- Sc3ZnAlIn (space group I4/mmm, #139): WC (remark: doubtful: it includes the strain energy of another functional's geometry) mixing enthalpy with respect to P4/mmm Sc3ZnAl2 and P4/mmm Sc3ZnIn2 12.85 meV/atom